## Mo(110) with 3.6 F per nm² on its terrace, etch step *MoOF2 + *F → MoOF3(g) (the Mo is an adatom, and takes F from the terrace), 1.12 nm² cell
RPBE//r2SCAN+rVV10 results
remark: not checked against measurements; a structure isn't fully relaxed
ΔE to the adsorbed final state, prior to desorption: 0.26 eV

## amorphous HfO2 with 6.7×10¹⁴ OH/cm², reaction O-H* + Hf(MeCp)2Me(OMe) → O-Hf(MeCp)2(OMe)* + CH4 (Hf(MeCp)2Me(OMe) = methoxo(methyl)bis(methylcyclopentadienyl)hafnium) at a full inhibitor layer of butanethiol (bound by BuSH + OH* → C4H9S* + H2O; 3.3 per nm²), lateral cell area: 1.19 nm²
ωB97M-V//r2SCAN+rVV10 results
remark: not checked against measurements; a surface atom is drawn up, over an unknown barrier; one patch of a glass that a learned potential made
reaction energy from the separated reactants to the adsorbed products: -0.80 eV

## monolayer MoS2, etch step F2(g) → 2 F (together on 1 S) (F2 breaking its F-F bond), lateral cell area of 1.40 nm²
rev-vdW-DF2//r2SCAN+rVV10 results
remark: not checked against measurements
reaction energy from the separated reactants to the product: -1.80 eV

## pristine (100) surface of TiN, reaction MoO2Cl2 → MoO2Cl2* (between the inhibitors) at a full inhibitor layer of 1-hexyne (bound by BuCCH → C6H9* + ½ H2; 5.6 per nm²), less one molecule per cell,, lateral cell area: 1.78 nm²
optB88-vdW//r2SCAN+rVV10 results
remark: not checked against measurements
reaction energy from the separated reactants to the adsorbed products: -4.19 eV

## AlHBr* dissociation to AlBr* + H* on the (110) face of the γ phase of TiAl, Al-terminated
r2SCAN+rVV10//rev-vdW-DF2 results
remark: this method puts whole depositions too far uphill; the slab's lower magnetic state isn't used
reaction energy relative to isolated adsorbed species, without coadsorbate interactions: -0.55 eV

## formation of CN* and adsorbed atomic carbon from CCN* on silicon-terminated PtSi(011) in the b < a < c cell setting
optB88-vdW//rev-vdW-DF2 results
remark: not checked against measurements
reaction energy relative to isolated adsorbed species, without coadsorbate interactions: 1.00 eV

## amorphous Si3N4 with 4.3 NH2 and 4.3 NH per nm², reaction N-H* + Hf(NMe2)4 → N-Hf(NMe2)3* + HNMe2 (Hf(NMe2)4 = tetrakis(dimethylamido)hafnium) at a full inhibitor layer of butanoic acid (bound by nPrCOOH + NH2* → C4H7O2* + NH3; 4.3 per nm²), less one molecule per cell,, 1.16 nm² cell
ωB97M-V//r2SCAN+rVV10 results
remark: not checked against measurements; its edge-sharing tetrahedra may be unusually reactive; one patch of a glass that a learned potential made; the slab has a lower form
reaction energy from the separated reactants to the adsorbed products: 0.76 eV

## H-transfer step from adsorbed HCOOH to the Ru(0001) surface, HCOOH* → COOH* + H*
r2SCAN+rVV10//rev-vdW-DF2 results
remark: not checked against measurements
reaction energy relative to isolated adsorbed species, without coadsorbate interactions: -0.86 eV

## surface reaction Al(acac)I(ads) → AlI(ads) + acac(ads) on the Al/Sc termination of Al3Sc(111), acac: acetylacetonate
r2SCAN+rVV10//rev-vdW-DF2 results
remark: this method puts whole depositions too far uphill
reaction energy relative to isolated adsorbed species, without coadsorbate interactions: 0.26 eV

## reaction H2* + O* → OH* + H* on Ru/Si-terminated CsCl-type RuSi(110)
optB88-vdW//rev-vdW-DF2 results
remark: not checked against measurements
reaction energy relative to isolated adsorbed species, without coadsorbate interactions: -0.19 eV

## reaction NH* + O* → OH* + N* on Si-terminated CoSi2(111) precovered with 16.1 Si per nm², simulation cell of 1.12 nm² in the surface plane
rev-vdW-DF2 results
remark: not checked against measurements; the surface itself rearranges
reaction energy relative to isolated adsorbed species, without coadsorbate interactions: -0.34 eV

## splitting of adsorbed MoOCl3 into adsorbed MoCl3 and one oxygen adatom on the silicon-terminated (10-11) plane of hexagonal MoSi2
rev-vdW-DF2 results
remark: this method puts whole depositions too far uphill; the surface itself rearranges
reaction energy relative to isolated adsorbed species, without coadsorbate interactions: -0.17 eV

## Si0.5Ge0.5(100)-2×1 capped with one H per dimer atom, etch step H(g) → H (on the site's own Si), with the surface's Ge-Si parted (the first reaction of H• near the Si-Ge dimer bond of (*Ge)2(*GeH)SiH), initial Si site coordination: 1 H at 1.49 Å + 3 Ge at 2.38/2.39/2.44 Å, A_cell = 1.22 nm²
HSE06-D3(BJ)//r2SCAN+rVV10 with a CCSD(T) cluster correction results
remark: not checked against measurements; one random arrangement of the alloy
reaction energy from the separated reactants to the product: -1.12 eV

## reaction cyclo[CCHCHCHCH]* → CHCHCHCHC* on Ni/Si-terminated NiSi(010) (axes b < a < c)
optB88-vdW//rev-vdW-DF2 results
remark: not checked against measurements; the surface itself rearranges
reaction energy relative to isolated adsorbed species, without coadsorbate interactions: -0.38 eV

## disordered RuO2 layer on Ru(0001), with 3.8 OH per nm² (a model of ruthenium's native oxide), reaction OH* + AcOH → OAc* + H2O (AcOH = acetic acid), 1.57 nm² cell
optB88-vdW//r2SCAN+rVV10 results
remark: not checked against measurements; its electronic state is in doubt; one patch of a glass that a learned potential made; the path is probably at a poor site
reaction energy from the separated reactants to the adsorbed products: -1.12 eV
overall energy change of reaction from isolated reactants to isolated products: -0.30 eV
desorption energy E_des of the gas-phase product: 0.83 eV

## hydroxylated monoclinic ZrO2 (-111) surface with a bridging OH density of 4.5 nm⁻², reaction O-H* + HfCl4 → O-HfCl3* + HCl at a full inhibitor layer of trimethoxy(propyl)silane (bound by Si(nPr)(OMe)3 + H* → SiC5H13O2* + CH4O; 2.3 per nm²), less one molecule per cell,, lateral cell area: 1.33 nm²
ωB97M-V//r2SCAN+rVV10 results
remark: not checked against measurements
reaction energy from the separated reactants to the adsorbed products: -2.53 eV
overall energy change of reaction from isolated reactants to isolated products: -2.12 eV